Calculated properties

- zincblende MgO: PBEsol on HSE06 bands with spin–orbit coupling μ_n (directional avg., T = 300 K) 186.3 cm² V⁻¹ s⁻¹; vs experiment: MgO (rocksalt, Fm-3m): electron mobility 10 cm²/(V s) (300 K, Hall mobility)
- BiSb3S4Te2 (Cm): r2SCAN+D3(BJ) (remark: doubtful) relative permittivity ε_r (electronic contribution, averaged over directions) 17.85, directionally averaged long-wavelength refractive index 4.225
- indium gallium aluminum phosphide InGaAl3P5 (R3m): HSE06 theoretical smallest direct gap 2.211 eV
- Ti-Ga compound Ti2Ga (Immm): PBEsol+DMFT highest long-lived on-site d-electron moment in the paramagnetic (PM) phase 0.128 Bohr magnetons, maximum short-time (τ = 0) d-shell moment 1.652 Bohr magnetons, effective mass enhancement 1.182
- AlB2N3 (Cm), -1% biaxial strain in the (001) plane: HSE06 theoretical VBM–CBM gap 4.02 eV
- titanium palladium germanide TiPdGe (F-43m): LDA (remark: without LO-TO splitting) maximum zone-center phonon frequency (no LO-TO splitting) 260 1/cm
- CdYAsSe (R3m): r²SCAN formation energy per atom -1.03 eV atom⁻¹
- titanium telluride TiTe3 (P2_1/m), at a pressure of 8 GPa: r2SCAN-L theoretical VBM–CBM gap 0.00 eV
- Pb4Se3Te (Cmmm): r2SCAN-L mean atomic volume 31.1 A^3/atom
- Pb5CdS5Se (P3m1), [0001] axis strained by +2%, remaining dimensions unchanged: GGA-PBEsol ΔE vs. the undeformed cell 2.714 meV/atom, longitudinal stress in uniaxial tension (+) or compression (−) 1.715 GPa
- Ra3Sr3S5O (Cm): PET-MAD-S 1.6+D3(BJ) (machine-learned potential) polycrystalline shear wave velocity 2.206 km/s, θ_D^el 236.1 K
- CsLiGeF6 (P312), (0001)-plane biaxial strain: +3%: r²SCAN lowest q = 0 optical phonon frequency ν_opt (minus sign if imaginary) 46.11 1/cm
- Cd2ZnS2Te (P3m1): LDA mean atomic volume 24.9 A^3/atom
- Mg2AgAlTe4 (I-42m): PBEsol+D3(BJ) formation energy per atom -0.46 eV atom⁻¹
- ScRuNiZn (Pmmm): optPBE-vdW mean atomic volume 14.5 A^3/atom
- Mo2InGaO6 (Pm): PBEsol+DMFT highest long-lived on-site d-electron moment in the paramagnetic (PM) phase 1.839 Bohr magnetons, maximum short-time (τ = 0) d-shell moment 2.242 Bohr magnetons